First-principles data

formula  space group  theory  result
SrPt5Al2  Immm  r2SCAN  nearest neighbours (Pt–Al) 2.41 Å; nearest neighbours (Sr–Pt) 3.28 Å
Hf4Mn2In5  #10  r2SCAN  nearest neighbours (Mn–Mn) 2.56 Å; nearest neighbours (Hf–Mn) 2.70 Å; nearest neighbours (Mn–In) 2.83 Å; nearest neighbours (In–In) 3.02 Å
SrMg4Au5  #123  r2SCAN  nearest neighbours (Mg–Au) 2.81 Å; nearest neighbours (Sr–Au) 3.27 Å
La2FeSi3  Fmmm  r2SCAN  nearest neighbours (Fe–Si) 2.33 Å; nearest neighbours (La–Si) 3.23 Å